First-principles data

Calculations on Zr4SnS7Se3 (space group P3m1, no. 156) with DFT-LDA (remark: doubtful: it includes the strain energy of another functional's geometry) yield a formation energy of -1.36 eV per atom.